## Ba3Mg2In9 (Immm)
r²SCAN results
Ba 5d contribution to N(EF) in states per eV per Ba atom: 0.55
In 5s contribution to N(EF) in states per eV per In atom: 0.086
In 5p contribution to N(EF) in states per eV per In atom: 0.34

## Mg4Au3Bi (R-3m)
r²SCAN results
Au 5d contribution to N(EF) in states per eV per Au atom: 0.042
Bi 6s contribution to N(EF) in states per eV per Bi atom: 0.014
Bi 6p contribution to N(EF) in states per eV per Bi atom: 0.35

## Sc2Se (C2/m)
r²SCAN results
Sc 3d contribution to N(EF) in states per eV per Sc atom: 0.83
Se 4p contribution to N(EF) in states per eV per Se atom: 0.057

## MgZrAu (P63/mmc)
r²SCAN results
Zr 4d contribution to N(EF) in states per eV per Zr atom: 1.26
Au 5d contribution to N(EF) in states per eV per Au atom: 0.11

## Ag2Zn (P-3m1)
r²SCAN results
Ag 4d contribution to N(EF) in states per eV per Ag atom: 0.039
Zn 3d contribution to N(EF) in states per eV per Zn atom: 0.005

## MnPd6Sb (P4/mmm)
r²SCAN results
Mn 3d contribution to N(EF) in states per eV per Mn atom: 0.13
Pd 4d contribution to N(EF) in states per eV per Pd atom: 0.47
Sb 5s contribution to N(EF) in states per eV per Sb atom: 0.026
Sb 5p contribution to N(EF) in states per eV per Sb atom: 0.26

## Ag3Au3In2 (Pmmm)
r²SCAN results
Ag 4d contribution to N(EF) in states per eV per Ag atom: 0.048
Au 5d contribution to N(EF) in states per eV per Au atom: 0.075
In 5s contribution to N(EF) in states per eV per In atom: 0.10
In 5p contribution to N(EF) in states per eV per In atom: 0.47

## TaRu2P (Pnma)
r²SCAN results
Ta 5d contribution to N(EF) in states per eV per Ta atom: 0.35
Ru 4d contribution to N(EF) in states per eV per Ru atom: 0.35
P 3p contribution to N(EF) in states per eV per P atom: 0.056